DFT results

Task: estimate the r2SCAN+rVV10 result for the tantalum(110)/fluorite-type strontium fluoride (111) interface (remark: this method failed a lab check: a work of adhesion's change between two substrates).
Answer: work of separation 0.600 J/m², work of adhesion (at most twice the metal's surface energy) 0.604 J/m² and contact angle 142 degrees